First-principles data

With PET-OMAD-S (machine-learned potential), we obtain for Sc3InGaN5 (Imm2, #44) a shear modulus (VRH average) of 109.4 GPa, a Hill Young's modulus EH of 277.1 GPa, a polycrystalline Poisson's ratio ν (Hill average) of 0.267, a longitudinal sound velocity vl (polycrystalline) of 7.689 km/s, a vt (polycrystal) of 4.338 km/s and a Debye temperature from elastic constants of 643.5 K.
Calculations on ordered Cd0.4Hg0.6Te (I-4m2, #119) with SevenNet-l3i5 (machine-learned potential) yield a V/N of 36.8 A^3/atom.
With r2SCAN+SOC, we obtain for ScZrSi2As2 (P4mm, #99) a V/N of 18.3 A^3/atom.
With PBEsol, we obtain for Cd2Si2P3Sb (C2) (remark: without LO-TO splitting) a top zone-centre optical mode of 465 cm^-1.
Calculations on Ta3MoV2C6 (P4mm, #99) with PBEsol yield a V/N of 10.2 A^3/atom.
With HSE06, we obtain for AgZn3InS5 (P1, #1) (at 1 GPa) a calculated band gap of 2.49 eV.
With CHGNet 0.3.0 (machine-learned potential), we obtain for HfSi5C6 (R3, #146) ((0001)-plane biaxial strain: +1.5%) a V/N of 11.2 A^3/atom.
With PBEsol, we obtain for CuIn3Sb2Te2 (P-4m2, #115) ([100] axis strained uniaxially by -2%) an elastic strain energy of 2.135 meV/atom and a longitudinal stress in uniaxial tension (+) or compression (−) of -1.115 GPa.
With SevenNet-0+D3(BJ) (machine-learned potential), we obtain for MgGeP2O8 (C2/m, #12) a min. optical phonon freq. at Γ (imag. as negative) of 144.3 cm^-1.
With PBEsol, we obtain for Rb2LiInF6 (Fm-3m, #225) a calculated minimum direct energy gap of 5.503 eV.
Calculations on Mo8Al3B (P422, #89) with LDA yield a V/N of 14.1 A^3/atom.
Calculations on HfNbN (Cmmm, #65) with HSE06 yield a V/N of 14.4 A^3/atom.